Simulation summary

F-decorated O vacancy near the interface of amorphous SiO2 on amorphous InGaZnO4 (interface model 2), within non-crystalline InGaZnO4, 2.3 Å from interface no. 1 by r2SCAN meta-GGA (remark: one site in one model; the defect moves or rebonds away from this site; an unsure charge correction; a lower structure may be missing; not checked against measurements) -> binding energy (positive if bound) relative to interstitial F 7.0 Å into the amorphous InGaZnO4 (Fermi level at the VBM of amorphous InGaZnO4) 0.10 eV, binding energy (positive if bound) relative to interstitial F 7.0 Å into the amorphous InGaZnO4 (Fermi level at mid-gap of amorphous InGaZnO4) 0.64 eV, binding energy (positive if bound) relative to interstitial F 7.0 Å into the amorphous InGaZnO4 (Fermi level at the CBM of amorphous InGaZnO4) 0.64 eV